Within r2SCAN meta-GGA, orthorhombic GaMg₂Sr (Cmcm, no. 63) is found to have a principal component of the electric field gradient at the strontium site of 5.30 ×10²¹ V/m², a Sr-site field-gradient asymmetry parameter of 0.70, an absolute value of eQV_zz/h at the strontium nucleus of 39.1 MHz, a highest ν_NQR(Sr) of 6.25 MHz, a principal component of the electric field gradient at the magnesium site of 0.61 ×10²¹ V/m² and a Mg-site field-gradient asymmetry parameter of 0.21.

Within r2SCAN meta-GGA, infinite-layer SrCuO2 (P4/mmm) is found to have a principal component of the electric field gradient at the strontium site of -6.26 ×10²¹ V/m², a Sr-site field-gradient asymmetry parameter of 0.00, an absolute value of eQV_zz/h at the strontium nucleus of 46.2 MHz, a highest ν_NQR(Sr) of 7.70 MHz, a principal component of the electric field gradient at the copper site of -0.81 ×10²¹ V/m² and a Cu-site field-gradient asymmetry parameter of 0.00.

Within r²SCAN+rVV10, FrRb2Au3P2 (R-3m) is found to have a principal component of the electric field gradient at the phosphorus site of -1.29 ×10²¹ V/m² and a P-site field-gradient asymmetry parameter of 0.00.

Within r2SCAN meta-GGA, tetragonal ZnRh₂Sc (P4/mmm, no. 123) is found to have a principal component of the electric field gradient at the zinc site of 0.65 ×10²¹ V/m², a Zn-site field-gradient asymmetry parameter of 0.00, an absolute value of eQV_zz/h at the zinc nucleus of 1.91 MHz and a highest ν_NQR(Zn) of 0.573 MHz.

orthorhombic RhZnCa₂O₅ (Cmc2₁, no. 36) was studied in r2SCAN meta-GGA, where its principal component of the electric field gradient at the zinc site equals 6.25 ×10²¹ V/m², its Zn-site field-gradient asymmetry parameter equals 0.08, its absolute value of eQV_zz/h at the zinc nucleus equals 18.5 MHz, its highest ν_NQR(Zn) equals 5.53 MHz, its principal component of the electric field gradient at the rhodium site equals 2.63 ×10²¹ V/m² and its Rh-site field-gradient asymmetry parameter equals 0.31.

Within r2SCAN meta-GGA, orthorhombic Na₂DyMoO₈P (Ibca, no. 73) is found to have a principal component of the electric field gradient at the sodium site of -1.58 ×10²¹ V/m², a Na-site field-gradient asymmetry parameter of 0.50, an absolute value of eQV_zz/h at the sodium nucleus of 3.97 MHz, a highest ν_NQR(Na) of 2.07 MHz, a principal component of the electric field gradient at the molybdenum site of -4.96 ×10²¹ V/m² and a Mo-site field-gradient asymmetry parameter of 0.66.

cubic Mg₂Ca₆O (Fm3̄m, no. 225) was studied in r2SCAN meta-GGA, where its principal component of the electric field gradient at the calcium site equals -1.52 ×10²¹ V/m², its Ca-site field-gradient asymmetry parameter equals 0.00, its absolute value of eQV_zz/h at the calcium nucleus equals 1.50 MHz, its highest ν_NQR(Ca) equals 0.321 MHz, its principal component of the electric field gradient at the magnesium site equals 0.00 ×10²¹ V/m² and its principal component of the electric field gradient at the oxygen site equals 0.00 ×10²¹ V/m².

TlCaCrF6 (Imma) was studied in r²SCAN+U, where its principal component of the electric field gradient at the thallium site equals 3.49 ×10²¹ V/m², its Tl-site field-gradient asymmetry parameter equals 0.35, its principal component of the electric field gradient at the calcium site equals 4.71 ×10²¹ V/m², its Ca-site field-gradient asymmetry parameter equals 0.95, its absolute value of eQV_zz/h at the calcium nucleus equals 4.65 MHz and its highest ν_NQR(Ca) equals 0.898 MHz.

Within r2SCAN meta-GGA, tetragonal Ru₅Nb₃B₂ (P4/mbm, no. 127) is found to have a principal component of the electric field gradient at the boron site of -0.13 ×10²¹ V/m², a B-site field-gradient asymmetry parameter of 0.54, an absolute value of eQV_zz/h at the boron nucleus of 0.131 MHz and a highest ν_NQR(B) of 0.068 MHz.

KPaO2Se (P4mm) was studied in r2SCAN meta-GGA, where its principal component of the electric field gradient at the oxygen site equals -1.60 ×10²¹ V/m², its O-site field-gradient asymmetry parameter equals 0.10, its absolute value of eQV_zz/h at the oxygen nucleus equals 0.992 MHz, its highest ν_NQR(O) equals 0.297 MHz, its principal component of the electric field gradient at the selenium site equals 9.23 ×10²¹ V/m² and its Se-site field-gradient asymmetry parameter equals 0.00.

cubic IrCu₆O₈Cl (Fm3̄m, no. 225) was studied in r²SCAN+U, where its principal component of the electric field gradient at the copper site equals -8.04 ×10²¹ V/m², its Cu-site field-gradient asymmetry parameter equals 0.63, its absolute value of eQV_zz/h at the copper nucleus equals 42.8 MHz, its highest ν_NQR(Cu) equals 22.8 MHz, its principal component of the electric field gradient at the oxygen site equals 5.77 ×10²¹ V/m² and its O-site field-gradient asymmetry parameter equals 0.23.

Within r2SCAN meta-GGA, BaSnV2O8 (P-3) is found to have a principal component of the electric field gradient at the barium site of -9.29 ×10²¹ V/m², a Ba-site field-gradient asymmetry parameter of 0.00, an absolute value of eQV_zz/h at the barium nucleus of 53.0 MHz, a highest ν_NQR(Ba) of 26.5 MHz, a principal component of the electric field gradient at the tin site of -4.43 ×10²¹ V/m² and a Sn-site field-gradient asymmetry parameter of 0.00.

Within r2SCAN meta-GGA, BaGaSn (P63/mmc) is found to have a principal component of the electric field gradient at the gallium site of 2.50 ×10²¹ V/m², a Ga-site field-gradient asymmetry parameter of 0.00, an absolute value of eQV_zz/h at the gallium nucleus of 10.4 MHz, a highest ν_NQR(Ga) of 5.18 MHz, a principal component of the electric field gradient at the tin site of -6.87 ×10²¹ V/m² and a Sn-site field-gradient asymmetry parameter of 0.00.

Within r2SCAN meta-GGA, tetragonal Pd₉ScTe₂ (P4/mmm, no. 123) is found to have a principal component of the electric field gradient at the scandium site of 0.54 ×10²¹ V/m², a Sc-site field-gradient asymmetry parameter of 0.00, an absolute value of eQV_zz/h at the scandium nucleus of 2.88 MHz, a highest ν_NQR(Sc) of 0.617 MHz, a principal component of the electric field gradient at the tellurium site of 5.05 ×10²¹ V/m² and a Te-site field-gradient asymmetry parameter of 0.00.

Within r2SCAN meta-GGA, hexagonal IrCa₃N₃ (P6₃/m, no. 176) is found to have a principal component of the electric field gradient at the calcium site of 5.54 ×10²¹ V/m², a Ca-site field-gradient asymmetry parameter of 0.62, an absolute value of eQV_zz/h at the calcium nucleus of 5.47 MHz, a highest ν_NQR(Ca) of 1.12 MHz, a principal component of the electric field gradient at the nitrogen site of -4.79 ×10²¹ V/m² and a N-site field-gradient asymmetry parameter of 0.17.

orthorhombic InAg₃Sc (Cmcm, no. 63) was studied in r2SCAN meta-GGA, where its principal component of the electric field gradient at the scandium site equals 0.59 ×10²¹ V/m², its Sc-site field-gradient asymmetry parameter equals 0.97, its absolute value of eQV_zz/h at the scandium nucleus equals 3.13 MHz, its highest ν_NQR(Sc) equals 0.604 MHz, its principal component of the electric field gradient at the indium site equals 1.06 ×10²¹ V/m² and its In-site field-gradient asymmetry parameter equals 0.52.